DFT results

- LaIrPt (Imma): r2SCAN meta-GGA λ_dip (reflectance) 400 nm, R at the reflectance dip 50 %
- Mn₂FeRh (I4̄m2): r2SCAN meta-GGA λ_dip (reflectance) 490 nm, R at the reflectance dip 54 %